{"compound": "(110)-oriented PdPtFe₂ surface", "space_group": "Pmmm", "system": "film 8.7 angstroms in thickness", "method": "PBE", "vacuum work function [eV]": 4.9}
{"compound": "Li₃OCl", "space_group": "Pm3̄m", "system": "Se incorporated on the Cl sublattice, 1-in-8 replacement", "method": "PBE", "net spin magnetization integrated over the cell [μB]": 0.972, "maximum site-projected spin moment [μB]": 0.170}
{"compound": "YNiSi3", "space_group": "Cmmm", "system": "(100) surface, 5.8 Å film", "method": "PBE", "vacuum work function [eV]": 4.3}
{"compound": "TaTiC₂", "space_group": "R3̄m", "system": "P incorporated on the C sublattice, 1-in-14 replacement", "method": "vdW-DF-C09", "density of electronic states g(E) within roughly 0.4 eV on either side of the Fermi level [states/eV per atom]": 0.308}
{"compound": "LaOI", "space_group": "P4/nmm", "method": "PBE+D3(BJ)", "static ε_r": 13}
{"compound": "W2S3Se", "space_group": "Pm", "system": "sheet, 1 layer", "method": "HSE06@PBE", "remark": "doubtful", "electron affinity [eV]": 3.6}
{"compound": "(001)-oriented NbLaO₄ surface", "space_group": "I4₁/a", "system": "film 8.8 angstroms in thickness", "method": "LDA", "E_vac − E_VBM [eV]": 7.2}
{"compound": "ordered Sn₀.₅Ge₀.₂₅Si₀.₂₅", "space_group": "R3m", "method": "PBE", "cell parameter a [angstrom]": 4.310, "lattice constant c [angstrom]": 21.63}
{"compound": "(100)-oriented CdAgLi₂ surface", "space_group": "F4̄3m", "system": "film 9.2 angstroms in thickness", "method": "rev-vdW-DF2", "remark": "doubtful", "density of electronic states g(E) within roughly 0.2 eV on either side of the Fermi level [states/eV per atom]": 0.522}
{"compound": "(001)-oriented AgHf₂ surface", "space_group": "I4/mmm", "system": "film 17.7 angstroms in thickness", "method": "PBEsol", "density of electronic states g(E) within roughly 0.2 eV on either side of the Fermi level [states/eV per atom]": 1.088}
{"compound": "bcc Cr", "system": "neutral H interstitial, 32-site supercell, all Δμ = 0 relative to the elemental phases", "method": "rev-vdW-DF2", "remark": "doubtful: it includes the strain energy of another functional's geometry", "formation enthalpy [eV]": 0.7}
{"compound": "Bi₂Tl", "space_group": "P6/mmm", "method": "SCAN", "remark": "doubtful", "density of electronic states g(E) within roughly 0.4 eV on either side of the Fermi level [states/eV per atom]": 0.413}
{"compound": "(100)-oriented InMn₂B₂ surface", "space_group": "Cmmm", "system": "film 7.2 angstroms in thickness", "method": "rev-vdW-DF2", "remark": "doubtful: it includes the strain energy of another functional's geometry", "γ_surf [J/m²]": 2.9}
{"compound": "CsCl-type RuSi", "space_group": "Pm-3m", "system": "As substituting for Si, 1 in 16", "method": "PET-OMat-S (machine-learned potential)", "substitution energy E_sub [eV]": 1.6}
{"compound": "TiSe", "space_group": "Pnma", "system": "(100) surface, 12.8 Å film", "method": "PBE", "vacuum work function [eV]": 4.7}
{"compound": "Ti₅Ge₃", "space_group": "P6₃/mcm", "system": "neutral native Ge interstitial, 32-atom supercell, Ti-rich conditions", "method": "PBE", "remark": "doubtful: it includes the strain energy of another functional's geometry", "formation enthalpy [eV]": 1.9}